First-principles data

Ir₇Ta [Fm-3m] by r²SCAN => electronic density of states near the Fermi level (within about 0.2 eV) 0.768 states/eV per atom
Mn₂Ba₆N₆O [R-3] by GGA-PBEsol => D_calc 5.689 g/cm^3, average nearest-neighbor distance 2.138 angstrom, lattice parameter along the a axis 7.883 angstrom, cell parameter along the c axis 16.82 angstrom, mean Mn-site bond distance (CN = 3) 1.678 angstrom
VBaAs₂O₈ [C2/m], at 5 GPa by HSE => calculated E_gap 2.78 eV
YIn3N4 [Pm-3m] by MS2 => calculated E_gap 0.00 eV